Computed values

thermal-mode ALD Ir on Ir(100) (precursor: IrF6, co-reactant: B2H6), doses: 10 Pa for 2 s then 100 Pa for 10 s, with 5 s purges; a mean-field microkinetic model on optB88-vdW//rev-vdW-DF2 (worse than guessing on published processes) (remark: this model missed its lab check; saturation is unsure, as dense layers rebuild the surface; self-limited growth); net per-cycle Ir growth at 300 °C 0.49 atoms/nm²; net per-cycle Ir growth at 400 °C 2.6 atoms/nm²